Computed values

r²SCAN gives HfCoGa5 (P4/mmm) a formation energy of -0.3 eV per atom. r²SCAN predicts that K2NiAs2 (Cmcm) has a formation energy of -0.4 eV per atom. HSE predicts that Zn3AsI3 (Pm) has a calculated least direct gap of 2.51 eV. GGA-PBE gives B3PO6 (C2) a net magnetic moment of 0.0 μB per atom. r2SCAN+rVV10 predicts that Mn5FeGe2 (P-4m2) has a volume of 13 Å³ per atom. r²SCAN predicts that Zr2CAs (R-3m) has a formation energy of -1.1 eV per atom. r²SCAN predicts that RuPdAl2 (Fm-3m) has a volume of 14 Å³ per atom. r2SCAN+U gives GeVO4 (I41md) (element: Li) a mean binding energy of Li in the voids of 2.27 eV per atom, a mean voltage on filling with Li of 2.27 V, a swelling on filling with Li of 21.9 % and an energy above rivals once filled with Li of 46 meV per atom. r2SCANh gives InAl4P5 (I-4) a net magnetic moment of 0.0 μB per atom. r²SCAN predicts that ZrPdZn2 (Cmcm) has a volume of 16 Å³ per atom. AFQMC on cohesion (with the RPA's size correction) gives Li4BaP2 (R-3m) a cohesive energy by AFQMC of 3.17 eV per atom and a share of the cohesive energy that comes from correlation of 40 %. r2SCAN+D3 predicts that BaLaO2Br (I41/amd) has a net magnetic moment of 0.0 μB per atom.